crystal & symmetry & method & ρ [g/cm^3] & average distance from each atom to its closest neighbor [Å] & length of lattice vector a [Å] & mean Al–neighbor distance (4 nearest neighbors) [Å] \\
\hline
Al3GaAs4 & P-43m & DFT-r2SCAN & 4.093 & 2.456 & 5.674 & 2.455 \\